harmonic transition-state theory on optB88-vdW//rev-vdW-DF2 gives the reaction cyclo[CH2CH2CH2CHCHCH]* → chd* + H* on Rh(111) (chd: 1,3-cyclohexadiene) (remark: the same calculation in rev-vdW-DF2 missed its lab check on barriers) a lg(k_fwd/s⁻¹) at 200 °C of 7.7, a lg(k_fwd/s⁻¹) at 300 °C of 8.6, a lg(k_fwd/s⁻¹) at 400 °C of 9.3 and a log10 of the reverse reaction rate per site in s⁻¹ at unit coverages and 300 °C of 6.6.
harmonic transition-state theory on RPBE//rev-vdW-DF2 gives the reaction MoH2(Cp)* → MoH2* + (Cp)* on Mo(111) a lg(k_fwd/s⁻¹) at 200 °C of 0.7, a lg(k_fwd/s⁻¹) at 300 °C of 2.7, a lg(k_fwd/s⁻¹) at 400 °C of 4.2 and a log10 of the reverse reaction rate per site in s⁻¹ at unit coverages and 300 °C of 3.9.